reaction RuCp2* → Ru(Cp)* + (Cp)* on Ru(10-15) precovered with 11.8 H per nm², simulation cell of 1.69 nm² in the surface plane
functional: harmonic transition-state theory on RPBE//rev-vdW-DF2
remark: may be too fast, as any rise to the separated fragments isn't counted
log10 of the reactive sticking coefficient at 300 °C, neglecting site blocking by the layer: -10.2

decomposition of Ta(CH₃)₃Cl₂* to Ta(CH₃)₃Cl* + Cl* over aluminum-terminated Al₃Ta(110) with preadsorbed tantalum (17.9 atoms/nm²), simulation cell of 1.4 nm² in the surface plane
functional: harmonic transition-state theory on rev-vdW-DF2
remark: this method missed its lab check on clean surfaces' barriers; may be too fast, as any rise to the separated fragments isn't counted
log10 of the reactive sticking coefficient at 300 °C: 0.0

surface reaction Rh(CH₂CHCH₂)(CO)₂* → Rh(CH₂CCH₂)(CO)₂* + H* over MnP-structured RhSi(011), Si-terminated, axes b < a < c, with a preadsorbed I density of 7.6 per nm², simulation cell of 1.58 nm² in the surface plane
functional: harmonic transition-state theory on rev-vdW-DF2
remark: this method missed its lab check on clean surfaces' barriers; may be too fast, as any rise to the separated fragments isn't counted
log10 of the reactive sticking coefficient at 300 °C, neglecting site blocking by the layer: -24.3

Si₂H₆* → 2 SiH₃* on Si-terminated tetragonal WSi₂(112) with 8.0 Cl/nm² preadsorbed, simulation cell of 1.24 nm² in the surface plane
functional: harmonic transition-state theory on optB88-vdW//rev-vdW-DF2
remark: the same calculation in rev-vdW-DF2 missed its lab check on clean surfaces' barriers; the layer has a lower arrangement that the search missed; the surface itself rearranges; may include a further rebuilding of the surface; no saddle, and the path may rise further
log10 of the reactive sticking coefficient at 300 °C, neglecting site blocking by the layer: -22.6

Rh(acac)3* -> Rh(acac)2* + acac* on Rh(111), CO precoverage 3.8 per nm², 1.57 nm² cell, acac: acetylacetonate
functional: harmonic transition-state theory on RPBE//rev-vdW-DF2
remark: any barrier to entering the layer is left out; DFT didn't follow the whole path; may be too fast, as any rise to the separated fragments isn't counted
log10 of the reactive sticking coefficient at 300 °C, neglecting site blocking by the layer: -34.4

the reaction MoH2Cp2* → MoHCp2* + H* on Mo(110)
functional: harmonic transition-state theory on r²SCAN+rVV10//rev-vdW-DF2
remark: the same calculation in rev-vdW-DF2 missed its lab check on barriers; it probably has a faster way to split
log10 of the reactive sticking coefficient at 300 °C: 0.0

the reaction NH3* → NH2* + H* on Ir(211) precovered with 1.6 hfac per nm², 1.82 nm² cell, hfac: hexafluoroacetylacetonate
functional: harmonic transition-state theory on RPBE//rev-vdW-DF2
remark: any barrier to entering the layer is left out
log10 of the reactive sticking coefficient at 300 °C, neglecting site blocking by the layer: -2.2

the reaction SiH2I2* → SiHI2* + H* on Si-terminated NbSi2(10-12) precovered with 7.8 CH3 per nm², 1.53 nm² cell
functional: harmonic transition-state theory on rev-vdW-DF2
remark: this method missed its lab check on clean surfaces' barriers; the surface itself rearranges; the layer rearranges into a higher form than its reference, and a lower one may exist; may include a further rebuilding of the surface; any barrier to entering the layer is left out
log10 of the reactive sticking coefficient at 300 °C, neglecting site blocking by the layer: -10.3

the reaction MoO2Br2* → MoO2Br* + Br* on Si-terminated tetragonal MoSi2(112) precovered with 6.5 CH3 per nm², 1.24 nm² cell
functional: harmonic transition-state theory on r²SCAN+rVV10//rev-vdW-DF2
remark: the same calculation in rev-vdW-DF2 missed its lab check on clean surfaces' barriers; the layer has a lower arrangement that the search missed; the saddle has no imaginary mode on a rigid slab; the surface itself rearranges; the layer rearranges into a higher form than its reference, and a lower one may exist; may include a further rebuilding of the surface; may be too fast, as any rise to the separated fragments isn't counted
log10 of the reactive sticking coefficient at 300 °C, neglecting site blocking by the layer: 0.0

the reaction Ti(N(CH3)2)3(Cp)* → Ti(CH3NCH2)(N(CH3)2)2(Cp)* + H* on Si/Ti-terminated C54-TiSi2(131) (axes a < b < c)
functional: harmonic transition-state theory on rev-vdW-DF2
remark: this method missed its lab check on barriers; the barrier may be too low, as DFT didn't follow the whole path
log10 of the reactive sticking coefficient at 300 °C: 0.0

reaction Ru(C6H6)(chd)* → Ru(cyclo[CCHCHCHCHCH])(chd)* + H* on Al-terminated RuAl(100) precovered with 1.9 CH3CH(CH2)CH3 per nm², 1.61 nm² cell, chd: 1,3-cyclohexadiene
functional: harmonic transition-state theory on RPBE//rev-vdW-DF2
remark: the barrier may be too low, as DFT didn't follow the whole path; any barrier to entering the layer is left out; may be too fast, as any rise to the separated fragments isn't counted
log10 of the reactive sticking coefficient at 300 °C, neglecting site blocking by the layer: -17.8

reaction AlH3(N(CH3)3)* → AlH3* + N(CH3)3* on Al-terminated γ-TiAl(110) precovered with 19.0 Ti per nm², simulation cell of 1.37 nm² in the surface plane
functional: harmonic transition-state theory on optB88-vdW//rev-vdW-DF2
remark: the same calculation in rev-vdW-DF2 missed its lab check on clean surfaces' barriers; the surface itself rearranges; the layer rearranges into a lower form than its reference; may be too fast, as any rise to the separated fragments isn't counted
log10 of the reactive sticking coefficient at 300 °C: 0.0